Calculated properties

| compound | symmetry | functional | result |
|---|---|---|---|
| monoclinic Y3Pt3Al8 | C2/m, No. 12 | DFT-r2SCAN | shortest Pt–Al distance 2.52 Å; shortest Y–Al distance 3.00 Å; shortest Y–Pt distance 3.13 Å |
| rhombohedral Sn4GeTe4Se | R3m, No. 160 | r2SCAN+rVV10 | shortest Sn–Se distance 2.88 Å; shortest Ge–Te distance 2.90 Å; shortest Sn–Te distance 3.03 Å |
| β-AgI3O8 | - | DFT-r2SCAN | shortest I–O distance 1.79 Å; shortest Ag–O distance 2.41 Å |
| FeNiRh6 | P4/mmm | DFT-r2SCAN | shortest Ni–Rh distance 2.65 Å; closest Rh–Rh contact distance 2.65 Å; shortest Fe–Rh distance 2.66 Å |
| triclinic TlUH2Cl8 | P-1, No. 2 | r2SCAN+rVV10 | shortest H–Cl distance 1.30 Å; shortest U–Cl distance 2.51 Å; shortest Tl–Cl distance 3.12 Å |
| tetragonal ZrCoGa5 | P4/mmm, No. 123 | DFT-r2SCAN | shortest Co–Ga distance 2.42 Å; closest Ga–Ga contact distance 2.56 Å; shortest Zr–Ga distance 2.88 Å |
| triclinic Rb4BiPu3O12 | P-1, No. 2 | r2SCAN+U | shortest Pu–O distance 1.85 Å; shortest Bi–O distance 2.07 Å; shortest Rb–O distance 3.05 Å |
| MnNi12Zn3 | P4/mmm | DFT-r2SCAN | closest Ni–Ni contact distance 2.49 Å; shortest Ni–Zn distance 2.49 Å; shortest Mn–Ni distance 2.50 Å |
| monoclinic CaAsSe3 | P21/c, No. 14 | r2SCAN+rVV10 | shortest As–Se distance 2.30 Å; shortest Ca–Se distance 3.02 Å |
| hexagonal Ca3C3Te | P-6m2, No. 187 | DFT-r2SCAN | closest C–C contact distance 1.33 Å; shortest Ca–C distance 2.40 Å; shortest Ca–Te distance 3.11 Å |
| rhombohedral Rb4Bi3SbSe8 | R-3m, No. 166 | r2SCAN+rVV10 | shortest Sb–Se distance 2.92 Å; shortest Bi–Se distance 2.96 Å; shortest Rb–Se distance 3.39 Å |
| Cs2AgFe3F12 | P-1 | r2SCAN+U | shortest Fe–F distance 1.87 Å; shortest Ag–F distance 2.44 Å; shortest Cs–F distance 2.92 Å |